Calculated properties

Compound  Symmetry  System  Functional  Residual resistivity ρ0 [μΩ cm]  Ratio of residual resistivity ρ0 to defect content [μΩ cm per % of sites]
Ta  Im3̄m  randomly distributed W_Ta substitutional defects, c = 6.0/100 per lattice site, no phonons, direction-averaged  PBEsol + Kubo-Greenwood  3.1  0.52